Calculations on Zr2VRu3Si3 (Amm2) with PBEsol yield a volume per atom of 15 Å^3/atom.